Simulation summary

## zinc(II) selenide (ZnSe), Cr-on-Zn substitution, net spin moment: 3 μB for charge +1, 4 μB for charge 0
r²SCAN + one-dimensional multiphonon theory with HSE06 coupling results
remark: from an extrapolated curve; such values missed their lab check badly, and real capture can be far faster
direct multiphonon capture cross-section at 300 K (hole capture at charge 0): 3.3e-15 cm²

## aluminum nitride (AlN), complex of an Al monovacancy and a S-on-N substitution, net spin moment: 1 μB for charge -1, 0 μB for charge -2
r²SCAN + one-dimensional multiphonon theory with HSE06 coupling results
remark: from an extrapolated curve; other routes probably dominate; such values missed their lab check badly, and real capture can be far faster
direct multiphonon capture cross-section at 300 K (hole capture at charge -2): 3.4e-20 cm²

## silicon (Si), complex of a Sn substitutional and a Ga substitutional, net spin moment: 1 μB for charge 0, 0 μB for charge -1
HISS + one-dimensional multiphonon theory with HSE06 coupling results
remark: the pair isn't bound at some charges; from an extrapolated curve; near or past the s-wave limit, so it only shows fast capture; such values missed their lab check badly, and real capture can be far faster
direct multiphonon capture cross-section at 300 K (hole capture at charge -1): 1.5e-13 cm²

## cubic indium(III) oxide, Na-on-In substitution, In site, CN = 6 (O), d$_{avg}$ = 2.19 Å, M = 1 μB (q = +1), 0 μB (q = 0)
r²SCAN + one-dimensional multiphonon theory with HSE06 coupling results
remark: the same atoms are lower as another defect; the host also self-traps holes; from an extrapolated curve; such values missed their lab check badly, and real capture can be far faster
direct multiphonon capture cross-section at 300 K (hole capture at charge 0): 5.2e-16 cm²

## gallium antimonide (GaSb), Ni-on-Ga substitution, net spin moment: 2 μB for charge -1, 1 μB for charge -2
HSE06 + one-dimensional multiphonon theory results
remark: from an extrapolated curve; other routes probably dominate; such values missed their lab check badly, and real capture can be far faster
direct multiphonon capture cross-section at 300 K (hole capture at charge -2): 3.1e-20 cm²
direct multiphonon capture cross-section at 150 K (hole capture at charge -2): 3.5e-24 cm²
direct multiphonon capture cross-section at 450 K (hole capture at charge -2): 2.6e-18 cm²
direct multiphonon capture coefficient at 300 K (hole capture at charge -2): 5.4e-13 cm³/s
activation energy of the capture cross-section near 300 K (hole capture at charge -2): 0.31 eV

## zinc(II) oxide (ZnO), Ru-on-Zn substitution, net spin moment: 1 μB for charge +3, 0 μB for charge +2
DD-r²SCAN + one-dimensional multiphonon theory with HSE06 coupling results
remark: from an extrapolated curve; other routes probably dominate; such values missed their lab check badly, and real capture can be far faster
direct multiphonon capture cross-section at 300 K (electron capture at charge +3): 2.8e-24 cm²

## quartz (silicon dioxide) (P3$_{2}$21, #154), complex of a Sn-on-Si substitution and an Al-on-Si substitution, N↑ − N↓ equivalent to 2 μB at q = +1 and 1 μB at q = 0, higher-lying local minimum at q = 0
DD-r²SCAN + one-dimensional multiphonon theory with HSE06 coupling results
remark: from an extrapolated curve; such values missed their lab check badly, and real capture can be far faster
direct multiphonon capture cross-section at 300 K (hole capture at charge 0): 1.9e-15 cm²

## monoclinic gallium(III) oxide, complex of a Ga monovacancy and a N-on-O substitution, Ga site: 4-fold O coordination, mean distance 1.84 Å, O site: 3-fold Ga coordination, mean distance 1.87 Å, net moment 1 μB (q = -1) and 0 μB (q = -2), metastable geometry for q = -1
DD-r²SCAN + one-dimensional multiphonon theory with HSE06 coupling results
remark: one charge is never the lowest (negative U); the host also self-traps holes; from an extrapolated curve; depends on where the coupling is taken; such values missed their lab check badly, and real capture can be far faster
direct multiphonon capture cross-section at 300 K (hole capture at charge -2): 3.2e-17 cm²

## hafnon (hafnium orthosilicate), Zn-on-Hf substitution, net spin moment: 1 μB for charge +1, 0 μB for charge 0
HSE06 + one-dimensional multiphonon theory results
remark: the same atoms are lower as another defect; the carrier changes its orbital on the way; from an extrapolated curve; such values missed their lab check badly, and real capture can be far faster
direct multiphonon capture cross-section at 300 K (hole capture at charge 0): 1.8e-15 cm²
direct multiphonon capture cross-section at 150 K (hole capture at charge 0): 6e-16 cm²
direct multiphonon capture cross-section at 450 K (hole capture at charge 0): 3.3e-15 cm²
direct multiphonon capture coefficient at 300 K (hole capture at charge 0): 1.1e-08 cm³/s
activation energy of the capture cross-section near 300 K (hole capture at charge 0): 0.04 eV

## monoclinic hafnia (P2$_{1}$/c, #14), complex of interstitial H and an In-on-Hf substitution, net spin moment: 0 μB for charge 0, 1 μB for charge -1
r²SCAN + one-dimensional multiphonon theory with HSE06 coupling results
remark: one charge is never the lowest (negative U); one charge would lose its carrier to a band; from an extrapolated curve; such values missed their lab check badly, and real capture can be far faster
direct multiphonon capture cross-section at 300 K (electron capture at charge 0): 2.7e-18 cm²

## alpha-aluminum oxide, Al self-interstitial, N↑ − N↓ equivalent to 1 μB at q = 0 and 0 μB at q = -1, higher-lying local minimum at q = -1
DD-r²SCAN + one-dimensional multiphonon theory with HSE06 coupling results
remark: the carrier changes its orbital on the way; such values missed their lab check badly, and real capture can be far faster
direct multiphonon capture cross-section at 300 K (electron capture at charge 0): 3.2e-14 cm²

## InGaZnO4 (P2/m), Ga on Zn's site next to a vacancy of In, with its cations ordered, on the In site with 6 O neighbours at a mean 2.19 Å, net spin 2 μB at charge +2 and 1 μB at charge +1
r²SCAN + one-dimensional multiphonon theory with HSE06 coupling results
remark: the same atoms are lower as another defect; one charge would lose its carrier to a band; from an extrapolated curve; such values missed their lab check badly, and real capture can be far faster
direct multiphonon capture cross-section at 300 K (hole capture at charge +1): 2.3e-22 cm²

## monoclinic zirconium dioxide, interstitial N, net spin moment: 0 μB for charge -1, 1 μB for charge -2
r²SCAN + one-dimensional multiphonon theory with HSE06 coupling results
remark: a lower electronic state was found; one charge is never the lowest (negative U); one vibration describes it poorly; the host also self-traps holes; other routes probably dominate; such values missed their lab check badly, and real capture can be far faster
direct multiphonon capture cross-section at 300 K (hole capture at charge -2): 1.9e-18 cm²

## rutile (titania), Zn-on-Ti substitution, net spin moment: 1 μB for charge -1, 0 μB for charge -2
DD-r²SCAN + one-dimensional multiphonon theory with HSE06 coupling results
remark: one charge is never the lowest (negative U); depends on the cell's size; other routes probably dominate; such values missed their lab check badly, and real capture can be far faster
direct multiphonon capture cross-section at 300 K (electron capture at charge -1): 5.4e-24 cm²

## A-type lanthana, Fe-on-La substitution, net spin moment: 5 μB for charge 0, 4 μB for charge -1
r²SCAN + one-dimensional multiphonon theory with HSE06 coupling results
remark: the carrier changes its orbital on the way; one vibration describes it poorly; the host also self-traps holes; other routes probably dominate; such values missed their lab check badly, and real capture can be far faster
direct multiphonon capture cross-section at 300 K (hole capture at charge -1): 5.5e-20 cm²

## c-boron nitride, B self-interstitial, net spin moment: 1 μB for charge 0, 0 μB for charge -1
r²SCAN + one-dimensional multiphonon theory with HSE06 coupling results
remark: such values missed their lab check badly, and real capture can be far faster
direct multiphonon capture cross-section at 300 K (electron capture at charge 0): 3e-18 cm²

## rutile stannic oxide (P4$_{2}$/mnm, #136), Os-on-Sn substitution, net spin moment: 1 μB for charge +3, 0 μB for charge +2
r²SCAN + one-dimensional multiphonon theory with HSE06 coupling results
remark: one charge would lose its carrier to a band; the carrier changes its orbital on the way; other routes probably dominate; such values missed their lab check badly, and real capture can be far faster
direct multiphonon capture cross-section at 300 K (electron capture at charge +3): 3.1e-22 cm²

## indium(III) phosphide (InP), Ge-on-P substitution, net spin moment: 1 μB for charge 0, 0 μB for charge -1
HISS + one-dimensional multiphonon theory with HSE06 coupling results
remark: from an extrapolated curve; near or past the s-wave limit, so it only shows fast capture; such values missed their lab check badly, and real capture can be far faster
direct multiphonon capture cross-section at 300 K (hole capture at charge -1): 2.6e-13 cm²

## gallium(III) arsenide (GaAs), complex of an As monovacancy and a S-on-As substitution, net spin moment: 0 μB for charge +2, 1 μB for charge +1
DD-r²SCAN + one-dimensional multiphonon theory with HSE06 coupling results
remark: one charge is never the lowest (negative U); the pair isn't bound at some charges; the carrier changes its orbital on the way; one vibration describes it poorly; from an extrapolated curve; other routes probably dominate; such values missed their lab check badly, and real capture can be far faster
direct multiphonon capture cross-section at 300 K (electron capture at charge +2): 7.4e-15 cm²

## gallium(III) nitride (GaN), complex of a Ga monovacancy and a Zn-on-Ga substitution, N↑ − N↓ equivalent to 0 μB at q = 0 and 1 μB at q = -1, higher-lying local minimum at q = -1
HSE06 + one-dimensional multiphonon theory results
remark: the same atoms are lower as another defect; other routes probably dominate; such values missed their lab check badly, and real capture can be far faster
direct multiphonon capture cross-section at 300 K (hole capture at charge -1): 9.4e-19 cm²
direct multiphonon capture cross-section at 150 K (hole capture at charge -1): 5.2e-19 cm²
direct multiphonon capture cross-section at 450 K (hole capture at charge -1): 2.3e-18 cm²
direct multiphonon capture coefficient at 300 K (hole capture at charge -1): 9.4e-12 cm³/s
activation energy of the capture cross-section near 300 K (hole capture at charge -1): 0.05 eV

## rhombohedral LaAlO3 (R-3c), vanadium (V, which isn't a vacancy) on Al's site, net spin 0 μB at charge +2 and 1 μB at charge +1
r²SCAN + one-dimensional multiphonon theory with HSE06 coupling results
remark: depends on where the coupling is taken; such values missed their lab check badly, and real capture can be far faster
direct multiphonon capture cross-section at 300 K (hole capture at charge +1): 1.7e-20 cm²

## cubic yttria, Zn-on-Y substitution, Y site, CN = 6 (O), d$_{avg}$ = 2.28 Å, M = 0 μB (q = -1), 1 μB (q = -2)
HISS + one-dimensional multiphonon theory with HSE06 coupling results
remark: it has rearranged away from the named sites; one charge is never the lowest (negative U); one vibration describes it poorly; from an extrapolated curve; such values missed their lab check badly, and real capture can be far faster
direct multiphonon capture cross-section at 300 K (electron capture at charge -1): 7.9e-22 cm²